We ran r²SCAN on zinkosite (ZnSO₄) and found that its per-atom electron population of the occupied Zn(3d) states is 10, its Zn 3d-band center vs. VBM (occupied states) is -4.15 eV, its per-atom electron population of the occupied S(3p) states is 1.2, its S 3p-band center vs. VBM (occupied states) is -6.45 eV, its per-atom electron population of the occupied O(2p) states is 5.0 and its O 2p-band center vs. VBM (occupied states) is -3.26 eV. When Rb₇RhO₆ [Ibam, #72] is calculated with r²SCAN, the per-atom electron population of the occupied Rb(4p) states is 5.9, the barycentre of the filled part of the Rb 4p band referenced to the Fermi energy is -10.88 eV, the per-atom electron population of the occupied Rh(4d) states is 6.9, the barycentre of the filled part of the Rh 4d band referenced to the Fermi energy is -4.03 eV, the per-atom electron population of the occupied O(2p) states is 5.1 and the barycentre of the filled part of the O 2p band referenced to the Fermi energy is -1.89 eV. We ran r²SCAN on CeAcSbO2 [I4mm] and found that its per-atom electron population of the occupied Ce(5d) states is 1.5, its barycentre of the filled part of the Ce 5d band referenced to the Fermi energy is -4.08 eV, its per-atom electron population of the occupied Ce(4f) states is 1.1, its barycentre of the filled part of the Ce 4f band referenced to the Fermi energy is -1.12 eV, its per-atom electron population of the occupied Ac(6d) states is 1.4 and its barycentre of the filled part of the Ac 6d band referenced to the Fermi energy is -3.90 eV. When C₁₃H₁₉F₂NO₅ [P-1, #2] is calculated with r2SCAN+rVV10, the per-atom electron population of the occupied N(2p) states is 3.6, the N 2p-band center vs. VBM (occupied states) is -5.75 eV, the per-atom electron population of the occupied F(2p) states is 5.2 and the F 2p-band center vs. VBM (occupied states) is -5.36 eV. When AlTeS₂ [R-3m, #166] is calculated with r²SCAN, the per-atom electron population of the occupied Al(3p) states is 1.7, the per-atom electron population of the occupied Te(5s) states is 2.0, the barycentre of the filled part of the Te 5s band referenced to the Fermi energy is -11.33 eV, the per-atom electron population of the occupied Te(5p) states is 3.8, the barycentre of the filled part of the Te 5p band referenced to the Fermi energy is -3.22 eV and the per-atom electron population of the occupied S(3p) states is 4.6. When Ni5Zn2Sb [I4/mmm] is calculated with r²SCAN, the per-atom electron population of the occupied Ni(3d) states is 9.0, the barycentre of the filled part of the Ni 3d band referenced to the Fermi energy is -1.81 eV, the per-atom electron population of the occupied Zn(3d) states is 10, the barycentre of the filled part of the Zn 3d band referenced to the Fermi energy is -7.46 eV, the per-atom electron population of the occupied Sb(5s) states is 1.6 and the barycentre of the filled part of the Sb 5s band referenced to the Fermi energy is -10.96 eV. We ran r²SCAN on LaPdAuIn [R3m, #160] and found that its per-atom electron population of the occupied Au(5d) states is 9.6, its barycentre of the filled part of the Au 5d band referenced to the Fermi energy is -4.85 eV, its per-atom electron population of the occupied In(5s) states is 1.2, its barycentre of the filled part of the In 5s band referenced to the Fermi energy is -5.92 eV, its per-atom electron population of the occupied In(5p) states is 2.2 and its barycentre of the filled part of the In 5p band referenced to the Fermi energy is -2.57 eV. We ran r²SCAN on Ca₂Zn₂In₃ [Cmcm, #63] and found that its per-atom electron population of the occupied Zn(3d) states is 10, its barycentre of the filled part of the Zn 3d band referenced to the Fermi energy is -7.41 eV, its per-atom electron population of the occupied In(5s) states is 1.4, its barycentre of the filled part of the In 5s band referenced to the Fermi energy is -5.66 eV, its per-atom electron population of the occupied In(5p) states is 3.0 and its barycentre of the filled part of the In 5p band referenced to the Fermi energy is -2.07 eV. We ran r²SCAN on RhPdGe₂ [Pmc2₁, #26] and found that its per-atom electron population of the occupied Rh(4d) states is 8.4, its barycentre of the filled part of the Rh 4d band referenced to the Fermi energy is -3.02 eV, its per-atom electron population of the occupied Pd(4d) states is 9.2, its barycentre of the filled part of the Pd 4d band referenced to the Fermi energy is -3.85 eV, its per-atom electron population of the occupied Ge(4s) states is 1.4 and its barycentre of the filled part of the Ge 4s band referenced to the Fermi energy is -9.05 eV. When Fe₅Cu [Cmmm, #65] is calculated with r²SCAN, the per-atom electron population of the occupied Fe(3d) states is 6.8, the barycentre of the filled part of the Fe 3d band referenced to the Fermi energy is -2.49 eV, the per-atom electron population of the occupied Cu(3d) states is 9.7 and the barycentre of the filled part of the Cu 3d band referenced to the Fermi energy is -3.44 eV. When Fr₂MoOCl₅ [I4mm, #107] is calculated with r2SCAN+U+rVV10, the per-atom electron population of the occupied Mo(4d) states is 3.8, the Mo 4d-band center vs. VBM (occupied states) is -3.71 eV, the per-atom electron population of the occupied O(2p) states is 4.5, the O 2p-band center vs. VBM (occupied states) is -3.68 eV, the per-atom electron population of the occupied Cl(3p) states is 5.5 and the Cl 3p-band center vs. VBM (occupied states) is -1.61 eV. When Mg₄ZnSn₃ [P4/mmm, #123] is calculated with r²SCAN, the per-atom electron population of the occupied Zn(3d) states is 10, the barycentre of the filled part of the Zn 3d band referenced to the Fermi energy is -7.62 eV, the per-atom electron population of the occupied Sn(5s) states is 1.7, the barycentre of the filled part of the Sn 5s band referenced to the Fermi energy is -7.17 eV, the per-atom electron population of the occupied Sn(5p) states is 3.3 and the barycentre of the filled part of the Sn 5p band referenced to the Fermi energy is -3.11 eV. We ran r2SCAN+U on FeIn₂AlO₆ [R3, #146] and found that its per-atom electron population of the occupied Al(3p) states is 0.6, its Al 3p-band center vs. VBM (occupied states) is -3.68 eV, its per-atom electron population of the occupied O(2p) states is 5.0 and its O 2p-band center vs. VBM (occupied states) is -2.38 eV. We ran r²SCAN on Zr₂Pt₂In [P4₂/mnm, #136] and found that its per-atom electron population of the occupied Zr(4d) states is 3.0, its barycentre of the filled part of the Zr 4d band referenced to the Fermi energy is -2.67 eV, its per-atom electron population of the occupied Pt(5d) states is 8.9, its barycentre of the filled part of the Pt 5d band referenced to the Fermi energy is -3.89 eV, its per-atom electron population of the occupied In(5s) states is 1.2 and its barycentre of the filled part of the In 5s band referenced to the Fermi energy is -6.03 eV. When NaAg₂InF₈ [I422, #97] is calculated with r²SCAN, the per-atom electron population of the occupied Ag(4d) states is 9.3, the Ag 4d-band center vs. VBM (occupied states) is -2.20 eV, the per-atom electron population of the occupied In(5s) states is 0.4, the In 5s-band center vs. VBM (occupied states) is -5.73 eV, the per-atom electron population of the occupied In(5p) states is 0.5 and the In 5p-band center vs. VBM (occupied states) is -4.12 eV. We ran r2SCAN+rVV10 on PbPdH₂F₈ [C2/m, #12] and found that its per-atom electron population of the occupied Pb(6s) states is 1.9, its Pb 6s-band center vs. VBM (occupied states) is -5.14 eV, its per-atom electron population of the occupied Pb(6p) states is 0.6, its Pb 6p-band center vs. VBM (occupied states) is -3.82 eV, its per-atom electron population of the occupied Pd(4d) states is 7.6 and its Pd 4d-band center vs. VBM (occupied states) is -3.69 eV.